{"compound": "cubic AlOs", "space_group": "Pm-3m, cubic", "system": "Si diffusion by exchange with a vacancy, Si substituting for Os together with an Os vacancy as the initial state, whose lowest-energy solute-vacancy complex places Si on an Al site", "method": "RPBE on r2SCAN geometries", "remark": "not checked against measurements; the host rearranges differently round the pair and the lone vacancy", "solute–vacancy binding enthalpy at 0 K (positive when the pair is bound) [eV]": 0.95}
{"compound": "NiSi2", "space_group": "Fm-3m", "system": "Na migration by the vacancy mechanism, on Si's site, paired with a vacancy of Si", "method": "PBEsol on r2SCAN geometries", "remark": "not checked against measurements", "solute–vacancy binding enthalpy at 0 K (positive when the pair is bound) [eV]": 0.07}
{"compound": "cubic ZrC (zirconium carbide)", "space_group": "Fm-3m, cubic", "system": "Mg diffusion by exchange with a vacancy, Zr-site substitutional–vacancy pair, vacancy also on the Zr site", "method": "r2SCAN", "remark": "not checked against measurements", "solute–vacancy binding enthalpy at 0 K (positive when the pair is bound) [eV]": 1.91}
{"compound": "Ti2AlN", "space_group": "P63/mmc", "system": "Ag migration by the vacancy mechanism, on Al's site, paired with a vacancy of Al", "method": "RPBE on r2SCAN geometries", "remark": "not checked against measurements", "solute–vacancy binding enthalpy at 0 K (positive when the pair is bound) [eV]": -0.02}
{"compound": "TiB2", "space_group": "P6/mmm", "system": "Sn migration by the vacancy mechanism, on Ti's site, paired with a vacancy of Ti", "method": "optB86b-vdW on r2SCAN geometries", "remark": "not checked against measurements; may not be converged with the cell's size", "solute–vacancy binding enthalpy at 0 K (positive when the pair is bound) [eV]": 0.56}
{"compound": "cubic RhAl (rhodium aluminide)", "space_group": "Pm-3m, cubic", "system": "Na diffusion by exchange with a vacancy, Al-site substitutional–vacancy pair, vacancy also on the Al site", "method": "optB86b-vdW on r2SCAN geometries", "remark": "not checked against measurements", "solute–vacancy binding enthalpy at 0 K (positive when the pair is bound) [eV]": -0.17}
{"compound": "hexagonal Pd2Si (palladium silicide)", "space_group": "P-62m, hexagonal", "system": "Re diffusion by exchange with a vacancy, Pd-site substitutional–vacancy pair, vacancy also on the Pd site", "method": "PBEsol on r2SCAN geometries", "remark": "not checked against measurements", "solute–vacancy binding enthalpy at 0 K (positive when the pair is bound) [eV]": 0.33}
{"compound": "NbN", "space_group": "P-6m2", "system": "Fe migration by the vacancy mechanism, on N's site, paired with a vacancy of N", "method": "PBEsol on r2SCAN geometries", "remark": "not checked against measurements", "solute–vacancy binding enthalpy at 0 K (positive when the pair is bound) [eV]": 2.03}
{"compound": "hexagonal V2AlC (vanadium aluminum carbide)", "space_group": "P63/mmc, hexagonal", "system": "Sb diffusion by exchange with a vacancy, Al-site substitutional–vacancy pair, vacancy also on the Al site", "method": "r2SCAN", "remark": "not checked against measurements", "solute–vacancy binding enthalpy at 0 K (positive when the pair is bound) [eV]": 0.59}
{"compound": "NbB2", "space_group": "P6/mmm", "system": "Sb migration by the vacancy mechanism, on Nb's site, paired with a vacancy of Nb", "method": "optB86b-vdW on r2SCAN geometries", "remark": "not checked against measurements", "solute–vacancy binding enthalpy at 0 K (positive when the pair is bound) [eV]": 0.44}
{"compound": "orthorhombic Ni2Si (dinickel silicide)", "space_group": "Pnma, orthorhombic", "system": "Ru diffusion by exchange with a vacancy, replacing nickel, paired with a nickel vacancy, b the shortest and c the longest axis", "method": "PBEsol on r2SCAN geometries", "remark": "not checked against measurements", "solute–vacancy binding enthalpy at 0 K (positive when the pair is bound) [eV]": 0.13}
{"compound": "cubic AlSc", "space_group": "Pm-3m, cubic", "system": "La diffusion by exchange with a vacancy, Sc-site substitutional–vacancy pair, vacancy also on the Sc site", "method": "RPBE on r2SCAN geometries", "remark": "not checked against measurements; may not be converged with the cell's size", "solute–vacancy binding enthalpy at 0 K (positive when the pair is bound) [eV]": 0.22}
{"compound": "hexagonal MoC (molybdenum monocarbide)", "space_group": "P-6m2, hexagonal", "system": "Pd diffusion by exchange with a vacancy, C-site substitutional–vacancy pair, vacancy also on the C site", "method": "r2SCAN", "remark": "not checked against measurements; the host rearranges differently round the pair and the lone vacancy", "solute–vacancy binding enthalpy at 0 K (positive when the pair is bound) [eV]": 0.73}
{"compound": "trigonal Nb2N (diniobium nitride)", "space_group": "P-31m, trigonal", "system": "K diffusion by exchange with a vacancy, Nb-site substitutional–vacancy pair, vacancy also on the Nb site", "method": "PBEsol on r2SCAN geometries", "remark": "not checked against measurements", "solute–vacancy binding enthalpy at 0 K (positive when the pair is bound) [eV]": 1.59}
{"compound": "tetragonal Al3Ru2", "space_group": "I4/mmm, tetragonal", "system": "Mg diffusion by exchange with a vacancy, Al-site substitutional–vacancy pair, vacancy also on the Al site", "method": "r2SCAN", "remark": "not checked against measurements", "solute–vacancy binding enthalpy at 0 K (positive when the pair is bound) [eV]": 0.15}
{"compound": "hexagonal ZrB2 (zirconium diboride)", "space_group": "P6/mmm, hexagonal", "system": "Si diffusion by exchange with a vacancy, Zr-site substitutional–vacancy pair, vacancy also on the Zr site", "method": "RPBE on r2SCAN geometries", "remark": "not checked against measurements; may not be converged with the cell's size", "solute–vacancy binding enthalpy at 0 K (positive when the pair is bound) [eV]": 0.98}